## SnPo (space group Fm-3m, cubic), (311)-oriented surface
r²SCAN+rVV10 results
surface energy: 0.41 J/m²

## Mn2ZnAl3 (space group Pmma, orthorhombic), (102)-oriented surface
r2SCAN results
surface energy: 1.25 J/m²

## magnesium aluminate (space group C2/m, monoclinic), (001)-oriented surface
r2SCAN results
surface energy: 0.58 J/m²
lab value: MgAl2O4 (spinel, Fd-3m): mean surface energy 1.8 J/m² (surface enthalpy, average over faces, derived indirectly, oxide melt solution calorimetry)

## KMo3O8 (space group C2/c, monoclinic), (001)-oriented surface
r²SCAN+U results
remark: may be polar
surface energy: 0.55 J/m²